Task: estimate the r2SCAN, harmonic result for LaSc(BO3)2 [R-3].
Answer: minimum optical phonon frequency at q = 0 (r2SCAN, imaginary given as negative) 91 cm-1, ω_max(Γ) (r2SCAN, no LO-TO splitting) 1242 cm-1, lowest wavenumber of the cell-doubling phonons calculated with r2SCAN (negative if imaginary) -46 cm-1, largest imaginary phonon frequency (r2SCAN, given as negative, 0 if none) -46 cm-1 and highest frequency in the r²SCAN phonon dispersion 1372 cm-1

Task: estimate the r2SCAN, harmonic result for MgZr12Al3 [Im-3m].
Answer: minimum optical phonon frequency at q = 0 (r2SCAN, imaginary given as negative) 100 cm-1, ω_max(Γ) (r2SCAN, no LO-TO splitting) 269 cm-1, lowest wavenumber of the cell-doubling phonons calculated with r2SCAN (negative if imaginary) 29 cm-1, largest imaginary phonon frequency (r2SCAN, given as negative, 0 if none) 0 cm-1, highest frequency in the r²SCAN phonon dispersion 269 cm-1 and phonon DOS centroid (r2SCAN) 168 cm-1

Q: What does r2SCAN, harmonic give for HfAl2Ge [I4/mmm]?
A: The minimum optical phonon frequency at q = 0 (r2SCAN, imaginary given as negative) is 91 cm-1, the ω_max(Γ) (r2SCAN, no LO-TO splitting) is 329 cm-1, the lowest wavenumber of the cell-doubling phonons calculated with r2SCAN (negative if imaginary) is 71 cm-1, the largest imaginary phonon frequency (r2SCAN, given as negative, 0 if none) is 0 cm-1, the highest frequency in the r²SCAN phonon dispersion is 372 cm-1 and the phonon DOS centroid (r2SCAN) is 196 cm-1.

Q: What does r2SCAN, harmonic give for Hf2Sn [P63/mmc]?
A: The minimum optical phonon frequency at q = 0 (r2SCAN, imaginary given as negative) is 59 cm-1, the ω_max(Γ) (r2SCAN, no LO-TO splitting) is 182 cm-1, the lowest wavenumber of the cell-doubling phonons calculated with r2SCAN (negative if imaginary) is 52 cm-1, the largest imaginary phonon frequency (r2SCAN, given as negative, 0 if none) is 0 cm-1, the highest frequency in the r²SCAN phonon dispersion is 185 cm-1 and the phonon DOS centroid (r2SCAN) is 121 cm-1.

Q: What does r2SCAN, harmonic give for Ba2Sr4Y3W6N18 [Immm]?
A: The minimum optical phonon frequency at q = 0 (r2SCAN, imaginary given as negative) is 68 cm-1, the ω_max(Γ) (r2SCAN, no LO-TO splitting) is 850 cm-1, the lowest wavenumber of the cell-doubling phonons calculated with r2SCAN (negative if imaginary) is 35 cm-1, the largest imaginary phonon frequency (r2SCAN, given as negative, 0 if none) is 0 cm-1, the highest frequency in the r²SCAN phonon dispersion is 907 cm-1 and the phonon DOS centroid (r2SCAN) is 329 cm-1.

Q: What does r2SCAN, harmonic give for Zn3Sc3N5 [P6_3/mmc]?
A: The minimum optical phonon frequency at q = 0 (r2SCAN, imaginary given as negative) is 47 cm-1, the ω_max(Γ) (r2SCAN, no LO-TO splitting) is 641 cm-1, the lowest wavenumber of the cell-doubling phonons calculated with r2SCAN (negative if imaginary) is 26 cm-1, the largest imaginary phonon frequency (r2SCAN, given as negative, 0 if none) is 0 cm-1, the highest frequency in the r²SCAN phonon dispersion is 749 cm-1 and the phonon DOS centroid (r2SCAN) is 340 cm-1.

Task: estimate the r2SCAN+rVV10, harmonic result for Hf2SbSe6 [P-31m].
Answer: minimum optical phonon frequency at q = 0 (r2SCAN, imaginary given as negative) 45 cm-1, ω_max(Γ) (r2SCAN, no LO-TO splitting) 219 cm-1, lowest wavenumber of the cell-doubling phonons calculated with r2SCAN (negative if imaginary) 21 cm-1, largest imaginary phonon frequency (r2SCAN, given as negative, 0 if none) 0 cm-1, highest frequency in the r²SCAN phonon dispersion 227 cm-1 and phonon DOS centroid (r2SCAN) 130 cm-1

Q: What does r2SCAN, harmonic give for Sc16SnSi15O56 [R-3m]?
A: The minimum optical phonon frequency at q = 0 (r2SCAN, imaginary given as negative) is -82 cm-1, the ω_max(Γ) (r2SCAN, no LO-TO splitting) is 947 cm-1, the lowest wavenumber of the cell-doubling phonons calculated with r2SCAN (negative if imaginary) is -88 cm-1, the largest imaginary phonon frequency (r2SCAN, given as negative, 0 if none) is -88 cm-1 and the highest frequency in the r²SCAN phonon dispersion is 959 cm-1.

Task: estimate the r2SCAN+D4, harmonic result for ThTe2 [P-3m1].
Answer: minimum optical phonon frequency at q = 0 (r2SCAN, imaginary given as negative) 98 cm-1, ω_max(Γ) (r2SCAN, no LO-TO splitting) 148 cm-1, lowest wavenumber of the cell-doubling phonons calculated with r2SCAN (negative if imaginary) 14 cm-1, largest imaginary phonon frequency (r2SCAN, given as negative, 0 if none) 0 cm-1, highest frequency in the r²SCAN phonon dispersion 158 cm-1 and phonon DOS centroid (r2SCAN) 93 cm-1

Q: What does r2SCAN, harmonic give for CoAlSi [F-43m]?
A: The minimum optical phonon frequency at q = 0 (r2SCAN, imaginary given as negative) is 290 cm-1, the ω_max(Γ) (r2SCAN, no LO-TO splitting) is 329 cm-1, the lowest wavenumber of the cell-doubling phonons calculated with r2SCAN (negative if imaginary) is 103 cm-1, the largest imaginary phonon frequency (r2SCAN, given as negative, 0 if none) is 0 cm-1, the highest frequency in the r²SCAN phonon dispersion is 360 cm-1 and the phonon DOS centroid (r2SCAN) is 250 cm-1.

Task: estimate the r2SCAN, harmonic result for Cs2Mo3Te4 [Pm-3m].
Answer: minimum optical phonon frequency at q = 0 (r2SCAN, imaginary given as negative) 30 cm-1, ω_max(Γ) (r2SCAN, no LO-TO splitting) 291 cm-1, lowest wavenumber of the cell-doubling phonons calculated with r2SCAN (negative if imaginary) 18 cm-1, largest imaginary phonon frequency (r2SCAN, given as negative, 0 if none) 0 cm-1, highest frequency in the r²SCAN phonon dispersion 293 cm-1 and phonon DOS centroid (r2SCAN) 131 cm-1

Q: What does r2SCAN+rVV10, harmonic give for ZnGa3Ge2As3Te [P-3m1]?
A: The minimum optical phonon frequency at q = 0 (r2SCAN, imaginary given as negative) is 17 cm-1, the ω_max(Γ) (r2SCAN, no LO-TO splitting) is 265 cm-1, the lowest wavenumber of the cell-doubling phonons calculated with r2SCAN (negative if imaginary) is 7 cm-1, the largest imaginary phonon frequency (r2SCAN, given as negative, 0 if none) is 0 cm-1, the highest frequency in the r²SCAN phonon dispersion is 268 cm-1 and the phonon DOS centroid (r2SCAN) is 167 cm-1.